Calculated properties

Compound & Case & Theory & Remark & Result \\
\hline
an N vacancy with added 2 F near the interface of Al2SiO5 on GaN(0001) & 1.5 Å into the GaN from interface 1, the Ga face, (0001), of GaN against Al2SiO5 & HSE06 & one site in one model; the defect moves or rebonds away from this site; includes a wider rearrangement of the stack; not checked against measurements & dissociation energy into 2 free F atoms, Fermi level at the VBM of GaN 3.87 eV; energy gained on binding 2 isolated fluorine atoms, Fermi level at mid-gap of GaN 7.08 eV \\
near-interfacial V_O defect containing 2 added F atoms, a-La2O3 on a-HfO2 & 0.5 Å into the a-HfO2 from interface 1 & HSE06 & one site in one model; a lower structure may be missing; includes a wider rearrangement of the stack; its depth differs with its charge; not checked against measurements & total energy gain from adding 2 free F atoms, charge state +2 throughout 8.42 eV; binding energy against dissociation into 2 free F atoms (positive = bound), at E_F = E_V of amorphous La2O3 9.63 eV \\